At the r2SCAN meta-GGA level, La₂ScIr₄Sb₃ (P4̄m2, No. 115) shows a magnitude of the Sc quadrupole coupling constant of 9.55 MHz and a highest-frequency Sc NQR line of 2.05 MHz.

According to r2SCAN meta-GGA, HfZrAs₂Se₂ (Imm2, No. 44) has a shear modulus μ of 69.7 GPa, a modulus of elasticity of 170 GPa, a Poisson coefficient of 0.22, a crystallographic density Dx of 7.83 g/cm³, a bulk modulus (K) of 100 GPa and a universal anisotropic index of 0.36.

According to r2SCAN meta-GGA, Ba₂RuF₈ (C2/m, No. 12) (remark: elastically unstable) has a second-order elastic constant C11 of 90.6 GPa, a second-order elastic constant C12 of 18.7 GPa, a second-order elastic constant C13 of 48.6 GPa, a second-order elastic constant C22 of 87.9 GPa, a second-order elastic constant C23 of 27.7 GPa and a second-order elastic constant C33 of 91.1 GPa.

At the r2SCAN meta-GGA level, CaRhN (P4/mmm) (remark: metallic, and in good metals electrons carry most of the heat) shows a K/μ of 2.11, a speed of sound (longitudinal) of 5.85 km/s, a shear sound velocity of 3.15 km/s, a mean sound velocity vm of 3.52 km/s, a characteristic Debye temperature Θ of 415 K and a minimum lattice thermal conductivity of 1.1 W/(m·K).

According to r²SCAN shifted to the HSE06 gap, Ca₃AgHf₃F₂₀ (P6₃/m, No. 176) has a calculated excess of the optical onset over the energy gap of 0.01 eV, a photon energy hν at the 10 per micron onset of direct absorption of 2.84 eV, a direct absorption coefficient at 589 nm of 0.00 per μm and a maximum theoretical PV efficiency for a 0.5-micrometer-thick absorber (direct absorption only) of 6.4 %.

At the r2SCAN meta-GGA level, Pb₄IF₇ (Cmcm, No. 63) shows a second-order elastic constant C11 of 64.5 GPa, a second-order elastic constant C12 of 29.2 GPa, a second-order elastic constant C13 of 40.3 GPa, a second-order elastic constant C22 of 51.3 GPa, a second-order elastic constant C23 of 32.5 GPa and a second-order elastic constant C33 of 75.6 GPa.

At the r2SCAN meta-GGA level, LaPd₂Cu (Pnma, No. 62) shows a ħω_p of 2.77 eV, a Fermi-surface rms average of vF of 4.08 ×10⁵ m/s, a ρλ of 27.8 ×10⁻¹⁶ Ω m², an ωp,min of 2.43 eV, a plasma frequency along the direction where it is highest of 3.14 eV and a ρλ product along the best axis of 22.1 ×10⁻¹⁶ Ω m².

According to r2SCAN meta-GGA, TaCo₂B₂ (P2₁/m, No. 11) has a reflectivity at 450 nm of 51 %, a reflectivity at 550 nm of 55 %, a reflectivity at 633 nm of 57 % and a reflectivity at 650 nm of 57 %.